BEEF-vdW predicts that Rh7Ag (Fm-3m) has a Poisson's ratio from the Hill-averaged bulk and shear moduli of 0.281, a longitudinal sound velocity v_l (polycrystalline) of 5.456 km s⁻¹, a S-wave velocity of the polycrystalline material of 3.010 km s⁻¹ and a Θ_D (elastic) of 407.3 K.
r2SCAN predicts that antifluorite dimagnesium stannide has a Poisson's ratio from the Hill-averaged bulk and shear moduli of 0.191, a longitudinal sound velocity v_l (polycrystalline) of 5.131 km s⁻¹, a S-wave velocity of the polycrystalline material of 3.172 km s⁻¹ and a Θ_D (elastic) of 353.3 K. Measurements on Mg2Sn (Fm-3m) find a Debye temperature of 240 K.
r2SCAN predicts that WLi6 (Fm-3m, no. 225) has a Poisson's ratio from the Hill-averaged bulk and shear moduli of 0.285, a longitudinal sound velocity v_l (polycrystalline) of 3.642 km s⁻¹, a S-wave velocity of the polycrystalline material of 1.998 km s⁻¹ and a Θ_D (elastic) of 247.6 K.
PBEsol gives Li2Ti3TaO8 (P4332, no. 212) a Poisson's ratio from the Hill-averaged bulk and shear moduli of 0.299, a longitudinal sound velocity v_l (polycrystalline) of 6.451 km s⁻¹, a S-wave velocity of the polycrystalline material of 3.454 km s⁻¹ and a Θ_D (elastic) of 520.7 K.
r2SCAN predicts that zinc-blende MgSe (F-43m) has a Poisson's ratio from the Hill-averaged bulk and shear moduli of 0.335, a longitudinal sound velocity v_l (polycrystalline) of 4.690 km s⁻¹, a S-wave velocity of the polycrystalline material of 2.338 km s⁻¹ and a Θ_D (elastic) of 263.1 K.
r2SCAN gives TiMo4In (F-43m, no. 216) (in the TiFe4In lattice) a Poisson's ratio from the Hill-averaged bulk and shear moduli of 0.363, a longitudinal sound velocity v_l (polycrystalline) of 7.400 km s⁻¹, a S-wave velocity of the polycrystalline material of 3.427 km s⁻¹ and a Θ_D (elastic) of 479.4 K.
PBEsol gives Ti3W5 (Im-3m, no. 229) a Poisson's ratio from the Hill-averaged bulk and shear moduli of 0.379, a longitudinal sound velocity v_l (polycrystalline) of 4.724 km s⁻¹, a S-wave velocity of the polycrystalline material of 2.086 km s⁻¹ and a Θ_D (elastic) of 281.2 K.
PBEsol gives double perovskite barium manganese tungstate (remark: not the ground state) a Poisson's ratio from the Hill-averaged bulk and shear moduli of 0.290, a longitudinal sound velocity v_l (polycrystalline) of 5.188 km s⁻¹, a S-wave velocity of the polycrystalline material of 2.822 km s⁻¹ and a Θ_D (elastic) of 393.3 K.
PBEsol gives CaTiS3 (Pm-3m) a Poisson's ratio from the Hill-averaged bulk and shear moduli of 0.340, a longitudinal sound velocity v_l (polycrystalline) of 6.415 km s⁻¹, a S-wave velocity of the polycrystalline material of 3.161 km s⁻¹ and a Θ_D (elastic) of 386.1 K.
r2SCAN gives YW4Cu3O12 (Im-3) (on the lattice of YCr4Cu3O12) a Poisson's ratio from the Hill-averaged bulk and shear moduli of 0.434.
PBEsol gives CaY2O4 (Fd-3m) a Poisson's ratio from the Hill-averaged bulk and shear moduli of 0.322, a longitudinal sound velocity v_l (polycrystalline) of 6.552 km s⁻¹, a S-wave velocity of the polycrystalline material of 3.355 km s⁻¹ and a Θ_D (elastic) of 448.4 K.
PBEsol gives Sr2CuSb (Fm-3m, no. 225) (in the Sr2AuSb lattice) a Poisson's ratio from the Hill-averaged bulk and shear moduli of 0.234, a longitudinal sound velocity v_l (polycrystalline) of 3.590 km s⁻¹, a S-wave velocity of the polycrystalline material of 2.117 km s⁻¹ and a Θ_D (elastic) of 226.8 K.